With PBE+D3(BJ), we obtain for 1T-HfS2 in P-3m1 (+0.75% shear strain between [1-100] and [0001]) an average nearest-neighbour interatomic distance of 2.536 Å, a d_min(S–first shell) of 2.536 Å and a longest S bond length in the first coordination shell of 2.536 Å. With DFT-PBEsol, we obtain for PdGe in Pnma (on the lattice of NiGe) an average nearest-neighbour interatomic distance of 2.387 Å and a mean bond length between the Pd site and its 10 nearest neighbours of 2.549 Å. With DFT-PBE, we obtain for tetragonal HgCd2SeTe2 in I-4m2 (keeping the HgZn2SeTe2 lattice) an average nearest-neighbour interatomic distance of 2.659 Å and a mean bond length between the Cd site and its 4 nearest neighbours of 2.657 Å. Calculations on Heusler MnCo2Ge (keeping the MnCo2Si lattice) with DFT-PBEsol yield an average nearest-neighbour interatomic distance of 2.407 Å and a mean bond length between the Ge site and its 8 nearest neighbours of 2.407 Å. With DFT-PBEsol, we obtain for ZrMoGeSi3 in Amm2 (on the lattice of WMoGeSi3) an average nearest-neighbour interatomic distance of 2.608 Å and a mean bond length between the Zr site and its 10 nearest neighbours of 2.642 Å. With DFT-PBEsol, we obtain for RuSi2 in I4/mmm (on the lattice of RuAl2) an average nearest-neighbour interatomic distance of 2.597 Å and a mean bond length between the Si site and its 14 nearest neighbours of 2.796 Å. Calculations on orthorhombic W3Mo4 intermetallic in Fmmm ((001) plane strained biaxially by +1.6%, remaining dimensions unchanged) with DFT-PBE yield an average nearest-neighbour interatomic distance of 2.758 Å, a d_min(W–first shell) of 2.762 Å and a longest W bond length in the first coordination shell of 2.793 Å. With DFT (r2SCAN), we obtain for a sheet of MoSe2 (+1.5% biaxial strain in its plane) an average nearest-neighbour interatomic distance of 2.544 Å, a z_max − z_min of the atomic positions of 3.278 Å, a d_min(Mo–first shell) of 2.544 Å and a longest Mo bond length in the first coordination shell of 2.544 Å. With DFT-PBEsol, we obtain for monoclinic GeSiN2O in Cm ((001) plane strained biaxially by +2%, remaining dimensions unchanged) an average nearest-neighbour interatomic distance of 1.724 Å, a d_min(N–first shell) of 1.725 Å and a longest N bond length in the first coordination shell of 1.846 Å. With DFT-PBEsol, we obtain for tetragonal Co2ZrSi2 (cobalt zirconium silicide) in I4/mmm (-2.25% uniaxial deformation along [110], cell otherwise fixed) an average nearest-neighbour interatomic distance of 2.328 Å, a d_min(Co–first shell) of 2.207 Å and a longest Co bond length in the first coordination shell of 2.207 Å. With DFT-PBE, we obtain for cubic calcium disilicide in P4332 (keeping the SrSi2 lattice) an average nearest-neighbour interatomic distance of 2.687 Å and a mean bond length between the Ca site and its 8 nearest neighbours of 3.280 Å. Calculations on rhombohedral lithium gallate in R-3m (keeping the LiInO2 lattice) with DFT-PBEsol yield an average nearest-neighbour interatomic distance of 2.165 Å and a mean bond length between the Ga site and its 6 nearest neighbours of 2.106 Å. Calculations on monoclinic Y2HfZrO7 (yttrium hafnium zirconium oxide) in Cm (keeping the Y2HfGeO7 lattice) with DFT-PBEsol yield an average nearest-neighbour interatomic distance of 1.986 Å and a mean bond length between the Zr site and its 4 nearest neighbours of 1.951 Å. With DFT-PBEsol, we obtain for orthorhombic PtCo3Si4 (platinum cobalt silicide) in Amm2 ((010) plane strained biaxially by +1.5%, remaining dimensions unchanged) an average nearest-neighbour interatomic distance of 2.359 Å, a d_min(Co–first shell) of 2.324 Å and a longest Co bond length in the first coordination shell of 2.914 Å. Calculations on SrAl2Ge2 in P-3m1 (on the lattice of SrAl2Si2) with DFT-PBE yield an average nearest-neighbour interatomic distance of 2.676 Å and a mean bond length between the Ge site and its 4 nearest neighbours of 2.575 Å. With DFT-PBE, we obtain for tetragonal Fe2Co3Pd3 intermetallic in P-4m2 (keeping the Fe2Co3Ni3 lattice) an average nearest-neighbour interatomic distance of 2.458 Å and a mean bond length between the Pd site and its 12 nearest neighbours of 2.514 Å. Calculations on tetragonal Co2Ag intermetallic in I4/mcm (keeping the Co2Cu lattice) with DFT-PBEsol (remark: doubtful) yield an average nearest-neighbour interatomic distance of 2.120 Å. Calculations on Ba2VRuO6 in P4/mmm (+2.4% shear strain between [100] and [001]) with DFT-PBE yield an average nearest-neighbour interatomic distance of 2.127 Å, a d_min(O–first shell) of 1.872 Å and a longest O bond length in the first coordination shell of 2.065 Å. With DFT-PBEsol, we obtain for trigonal SrMn2As2 (strontium manganese arsenide) in P-3m1 (keeping the SrMn2P2 lattice) an average nearest-neighbour interatomic distance of 2.443 Å and a mean bond length between the As site and its 4 nearest neighbours of 2.327 Å. Calculations on cubic silver oxide (shear strain of +3.6% between the [001] and [110] directions) with DFT-PBEsol yield an average nearest-neighbour interatomic distance of 2.038 Å, a d_min(Ag–first shell) of 2.037 Å and a longest Ag bond length in the first coordination shell of 2.041 Å. With DFT (LDA), we obtain for cubic rubidium fluoride in Fm-3m (+2% uniaxial deformation along [110], cell otherwise fixed) an average nearest-neighbour interatomic distance of 2.734 Å, a d_min(F–first shell) of 2.734 Å and a longest F bond length in the first coordination shell of 2.761 Å. With DFT-PBE, we obtain for n = 2 Ruddlesden–Popper Sr3Ti2O7 (-2.4% uniaxial deformation along [110], cell otherwise fixed) an average nearest-neighbour interatomic distance of 2.109 Å, a d_min(Sr–first shell) of 2.483 Å and a longest Sr bond length in the first coordination shell of 2.791 Å. Calculations on rhombohedral Cu2F3 (copper fluoride) in R-3c (keeping the Ag2F3 lattice) with DFT-PBEsol yield an average nearest-neighbour interatomic distance of 2.191 Å and a mean bond length between the Cu site and its 6 nearest neighbours of 2.287 Å. With DFT-PBEsol, we obtain for hexagonal Ta2NbC3 (tantalum niobium carbide) in P-62c (keeping the Ta2NbN3 lattice) an average nearest-neighbour interatomic distance of 2.114 Å and a mean bond length between the C site and its 5 nearest neighbours of 2.132 Å.